mTASK gives the Te_Se defect (site 1 of 3) in a sheet of GaSe (substitution level 1/18) (remark: doubtful) an E_vac − E_CBM of 2.6 eV.
DFT (LDA) predicts that a 2D slab of monoclinic Sn2S3Se (space group C2/m, #12) (1L nanosheet) has an E_vac − E_CBM of 5.4 eV.
DFT (r2SCAN) gives the (11-20) face of rhombohedral MgCd4S3Se2 (space group R3m, #160) (8.3 Å slab) an E_vac − E_CBM of 4.0 eV.
HISS predicts that the (100) face of orthorhombic AlBP2 (space group Pmn21, #31) (15.5 Å slab) has an E_vac − E_CBM of 3.6 eV.
HISS predicts that the (001) face of monoclinic GeSi5 (space group P21/m, #11) (9.5 Å thick hydrogen-passivated film) has an E_vac − E_CBM of 3.4 eV.
TASK predicts that the (100) face of tetragonal HgTlCl (space group P4/nmm, #129) (6.5 Å slab) has an E_vac − E_CBM of 2.3 eV.
DFT (PBEsol) predicts that the (100) surface of Cd5S2Se3 (space group Imm2) (6.3 Å film) has an E_vac − E_CBM of 4.2 eV.
HISS+SOC gives the (100) surface of SnSi3 (space group Pmmn) (8.1 Å film, hydrogen-capped) an E_vac − E_CBM of 3.2 eV.
MS-B86bl predicts that the (100) face of orthorhombic ZnGeO3 (space group Pnma, #62) (5.1 Å slab) has an E_vac − E_CBM of 4.4 eV.
r2SCAN+rVV10 predicts that the (010) face of monoclinic Ge2Sb2SeTe4 (space group Cm, #8) (8.9 Å slab) has an E_vac − E_CBM of 4.6 eV.
HISS gives the (010) face of orthorhombic CdSiN2 (space group Pna21, #33) (6.7 Å slab) an E_vac − E_CBM of 3.4 eV.
HSE03 gives the neutral V_Sn defect in a sheet of LiSnBr3 (20-atom supercell) (remark: doubtful) an E_vac − E_CBM of 5.1 eV.
hybrid DFT (HSE06) predicts that the (11-20) face of trigonal InGaAsSb (space group P3m1, #156) (6.5 Å slab) has an E_vac − E_CBM of 4.2 eV.
DFT (LDA) predicts that the (100) face of tetragonal CsNaPo (space group P4/nmm, #129) (8.0 Å slab) has an E_vac − E_CBM of 2.4 eV.
hybrid DFT (HSE06) gives a sheet of MnNiS4 (space group C2/m) (1 layer) an E_vac − E_CBM of 5.4 eV.
r2SCAN+rVV10 gives the (100) face of orthorhombic BaCaCdAs2 (space group Cmc21, #36) (8.8 Å slab) an E_vac − E_CBM of 2.9 eV.
DFT (PBEsol) gives the (100) face of monoclinic In6P5As (space group C2, #5) (6.3 Å slab) an E_vac − E_CBM of 4.7 eV.
hybrid DFT (HSE06) predicts that the (100) face of tetragonal BaCuSeF (space group P4/nmm, #129) (8.3 Å slab) has an E_vac − E_CBM of 1.6 eV.
DFT (r2SCAN) gives the (010) surface of Ag2GeSTe2 (space group Cmc21) (3.6 Å film) an E_vac − E_CBM of 3.8 eV.
HISS predicts that the (010) surface of Ga3AlSeTe5 (space group Cm) (8.3 Å film) has an E_vac − E_CBM of 3.8 eV.
DFT (LDA) gives the (11-20) face of trigonal RbGaSbH (space group P3m1, #156) (10.9 Å slab) an E_vac − E_CBM of 2.8 eV.
DFT (PBEsol) predicts that the (100) face of tetragonal Mg2AgGaS4 (space group I-42m, #121) (11.4 Å slab) has an E_vac − E_CBM of 4.8 eV.
hybrid DFT (HSE06) gives the (0001) face of rhombohedral Lu2O3 (space group R-3c, #167) (9.8 Å slab) an E_vac − E_CBM of 1.0 eV. As measured, Lu2O3 (Ia-3) has an electron affinity of 2 eV.
r2SCAN+SOC gives the (110) face of tetragonal Al2SiTe (space group I-42d, #122) (14.7 Å slab) an E_vac − E_CBM of 4.4 eV.